Simulation summary

- phosphosilicate glass (PSG) with P:Si = 1:8 (Si<sub>32</sub>P<sub>4</sub>O<sub>74</sub> model), reaction P=O + NH3 → P(NH2)-OH of one molecule with one P=O bond, at a 1.46 Å bond chosen as representative, where the P under attack has four O neighbors at 1.46, 1.55, 1.57 and 1.57 Å and the O of the double bond is bonded to 1 P: rev-vdW-DF2 on r2SCAN+rVV10 geometries (remark: the same calculation in r2SCAN+rVV10 missed its lab check on reaction energies; the glass is a bond-switching model) energy of reaction from the separated gas molecule and glass, negative when energetically favored 0.52 eV